Calculated properties

1. hydroxylated α-Al2O3(1-102), with 4.1 terminal OH and 4.1 bridging OH per nm², after replacing 8.2 OH per nm² by Br, 1.22 nm² surface cell: r2SCAN+rVV10 (remark: a rebuilt layer, which a real surface needn't reach; from a provisional projection; the starting surface has a lower form) average Al-O back-bond ICOHP before surface modification (bonds that stay intact, surface Al that receives 1 added Br) -4.65 eV, final-state average ICOHP of the unbroken back bonds to O of surface Al atoms having 1 added Br neighbors -4.82 eV